Computed values

| Compound | System | Functional | Remark | Result |
|---|---|---|---|---|
| clean a-InGaZnO4 slab | Si atom (bonded to 3 H and N; Si-N 1.74 Å) of intact adsorbed trisilylamine, coverage 0.86 per nm² | HSE06 ΔSCF on r2SCAN+rVV10 geometries | not checked against measurements; one small patch, and a learned potential made the glass; at best metastable, as a reacted form is lower | ΔBE(Si 2p3/2) vs. Si bonded to 3 H and N in SiH3(NSi2H6)(g) -0.07 eV |
| α-cristobalite SiO2(101) surface with 4.9 single silanol groups per nm² | Si atom (in C4H12NSi; bonded to 2 H and N, and to O of the surface) of the adsorbed product of the step O-H* + SiH2(NHtBu)2 → O-SiH2(NHtBu)* + tBuNH2, coverage 0.61 per nm² | PBEsol ΔSCF on r2SCAN+rVV10 geometries | not checked against measurements; the product may have lower forms | core-level Si 2p3/2 binding-energy shift (relative to Si bonded to 2 H and 2 N in gaseous SiH2(NHtBu)2) 1.06 eV |
| bare Mo(110) | Si atom (in SiH2; bonded to 2 H, and to 4 Mo of the surface) of the adsorbed product of the step SiH2Cl* → SiH2* + Cl* (earlier: SiH2Cl2 dissociates at its bond to Cl), coverage 0.89 per nm² | r2SCAN ΔSCF on r2SCAN+rVV10 geometries | not checked against measurements; the product may have lower forms | EB(Si 2p3/2) + Φ(adsorbate-free surface) − EB(Si 2p3/2, Si bonded to 2 H and 2 Cl in SiH2Cl2 gas) -5.11 eV; initial-state Si 2p3/2 binding-energy shift vs. Si bound to 2 H and 2 Cl in SiH2Cl2(g), with the adsorbate-free surface's work function added -1.46 eV; final-state (screening) part of the Si 2p3/2 shift (relative to Si bonded to 2 H and 2 Cl in gaseous SiH2Cl2, after adding the adsorbate-free surface's work function) -3.65 eV |
| clean (010)-oriented NiSi surface (Pnma convention, b shorter than a and c) | Si atom (bonded to 3 N, and to Ni of the surface) of intact adsorbed SiH(NMe2)3, coverage 0.89 per nm² | PBEsol ΔSCF on r2SCAN+rVV10 geometries | not checked against measurements; the thin slab distorts; the surface is metastable, as it has a lower form; at best metastable, as a reacted form is lower | core-level Si 2p3/2 binding-energy shift (relative to Si bonded to H and 3 N in gaseous SiH(NMe2)3, after adding the adsorbate-free surface's work function) 0.05 eV |
| clean Si0.5Ge0.5(100)-p(2×2) with buckled dimers | Si atom (in C3H9Si; bonded to 3 C, and to Ge of the surface) of reacted SiMe3Cl (split into C3H9Si (on Ge) and Cl (on Si)), coverage 0.82 per nm² | r2SCAN ΔSCF on r2SCAN+rVV10 geometries | not checked against measurements; one random arrangement of the alloy; other products may be lower | ΔEB(Si 2p3/2) relative to Si bound to one Cl and 3 C in gaseous (CH3)3SiCl -2.14 eV; initial-state part of the Si 2p3/2 shift (relative to Si bonded to 3 C and Cl in gaseous SiMe3Cl) -0.01 eV; final-state (screening) part of the Si 2p3/2 shift (relative to Si bonded to 3 C and Cl in gaseous SiMe3Cl) -2.13 eV |
| (OH + H)/AlN(10-10) (one Al-OH bond per top Al, one N-H bond per top N) | Si atom (in C3H9Si; bonded to 3 C, and to O of the surface) of the adsorbed product of the step O-H* + SiMe3(NMe2) → O-SiMe3* + HNMe2, coverage 1.08 per nm² | PBEsol ΔSCF on r2SCAN+rVV10 geometries | not checked against measurements; the surface is metastable, as it has a lower form; the product may have lower forms | ΔBE(Si 2p3/2) vs. Si bonded to N and 3 C in Me3SiNMe2(g) -0.47 eV |
| amorphous Al2O3 surface at a coverage of 7.2 OH per nm² | Si atom (in C3H7Cl2Si; bonded to C and 2 Cl, and to O of the surface) of reacted Si(nPr)Cl3 (split into C3H7Cl2Si (on O) and Cl (with no bond to the surface)), coverage 0.90 per nm² | r2SCAN ΔSCF on r2SCAN+rVV10 geometries | not checked against measurements; one small patch, and a learned potential made the glass; the surface is metastable, as it has a lower form; other products may be lower | core-level Si 2p3/2 binding-energy shift (relative to Si bonded to C and 3 Cl in gaseous Si(nPr)Cl3) -0.87 eV; initial-state part of the Si 2p3/2 shift (relative to Si bonded to C and 3 Cl in gaseous Si(nPr)Cl3) -0.20 eV; final-state (screening) part of the Si 2p3/2 shift (relative to Si bonded to C and 3 Cl in gaseous Si(nPr)Cl3) -0.67 eV |
| bare Rh(111) | Si atom (bonded to 3 N, and to 2 Rh of the surface) of intact adsorbed SiH(NMe2)3, coverage 1.01 per nm² | PBEsol ΔSCF on r2SCAN+rVV10 geometries | not checked against measurements; partly dissociated, with a bond stretched by over 18%; at best metastable, as a reacted form is lower | core-level Si 2p3/2 binding-energy shift (relative to Si bonded to H and 3 N in gaseous SiH(NMe2)3, after adding the adsorbate-free surface's work function) -0.45 eV |